[Fe(C6H4O2)(H2O)4]⁺ in aqueous solution, octahedral, sextet, ligand bound by 2 phenolic O; ligand, in any protonation state: catecholate / ωB97M-V/SMD//B3LYP-D4 with no outer waters (remark: a ligand is largely a radical, so the oxidation state is only formal) / IAO net charge q(Fe): 1.46 e / intrinsic atomic orbital charge on the catecholate ligand: -0.81 e / average IAO charge per water ligand: 0.09 e / intrinsic atomic orbital (IAO) charge of the most positive hydrogen: 0.436 e / Fe atomic spin density: 3.82
AlCu (110) [C2/m], outer planes as cut: Al/Al/Cu/Al at depths of 0.0/0.5/0.9/1.3 Å, axes: 12.1 × 4.1 × 6.9 Å / r2SCAN+rVV10//rev-vdW-DF2 (remark: not checked against measurements) / work function Φ: 4.5 eV
ionizing electron–BCl2(OH2) collision in the gas phase that yields the BCl2 cation, a neutral H2O fragment and 2 free electrons / ωB97M-V//ωB97X-D3(BJ) (remark: not checked against measurements) / E_th (thermochemical, 0 K): 7.53 eV
indium gallium oxide (amorphous, 2 In per 1 Ga), O atom (bonded to 3 In and 1 Ga; 3.69 Å from the defect) at an O vacancy holding two H (charge +2; as one H on metal and a hydroxyl; the missing O was bonded to 4 In; nearest metals In at 2.1 Å, In at 2.2 Å, In at 2.3 Å, In at 2.6 Å and In at 3.6 Å) / HSE06 on r2SCAN geometries (remark: such values missed their lab check; a learned potential made the glass) / nuclear quadrupole coupling constant C_Q of ¹⁷O: -1.70 MHz
an O vacancy near the interface of SiO2 on Si3N4, 4.1 Å into the amorphous SiO2 from interface 2, at a site bonded to 2 Si / hybrid DFT (HSE06) (remark: one site in one model; this method missed its lab check) / isotropic HFCC (29Si) of the atom with the largest spin population, charge state -1: -1199.2 MHz
SiO adsorbed on the Al/Sc termination of Al3Sc(111) / r2SCAN+rVV10//rev-vdW-DF2 (remark: the same calculation in rev-vdW-DF2 missed its lab check on binding energies) / harmonic Gibbs free energy of adsorption at 10 Pa and 200 °C: -1.78 eV / harmonic Gibbs free energy of adsorption at 10 Pa and 300 °C: -1.54 eV / harmonic Gibbs free energy of adsorption at 10 Pa and 400 °C: -1.30 eV
amorphous InGaZnO4, O atom (bonded to 2 In, 1 Ga and 1 Zn; 3.43 Å from the defect) at an O vacancy holding two H (charge +2; as one H on metal and a hydroxyl; the missing O was bonded to 1 In, 1 Ga and 1 Zn; nearest metals Zn at 1.9 Å, Ga at 2.0 Å, In at 2.5 Å, Ga at 2.7 Å and Ga at 3.1 Å) / LAK on r2SCAN geometries (remark: such values missed their lab check; a learned potential made the glass) / nuclear quadrupole coupling constant C_Q of ¹⁷O: 0.27 MHz
180° domain wall on (010) in polar orthorhombic (Pca21) ZrO2, model with retained tetragonal pattern and half-cell polar-layer offset, -2% biaxial strain perpendicular to the polarization axis / r2SCAN+rVV10 (remark: not checked against measurements) / domain-wall energy: 315.5 mJ/m² / energy barrier for collective wall migration by one step (O remains in its cation tetrahedron): 29.4 mJ/m² / zero-barrier field for whole-wall motion (T = 0 K, oxygen remaining in its tetrahedral cation cage): 1.9 MV/cm / polarisation change across the wall, with oxygen remaining in its cation tetrahedron: 121.3 μC/cm² / dilation across the domain wall: 9 pm